DFT results

With hybrid DFT (HSE06), we obtain for PtAg (10-10) in P-3m1, no. 164 (9.6 Å thin film) a calculated band gap of 0.00 eV.

Calculations on ordered PtSe<sub>0.5</sub>S<sub>1.5</sub> in P-3m1, no. 164 with r2SCAN+D3(BJ) yield a volume of 19.2 Å³/atom.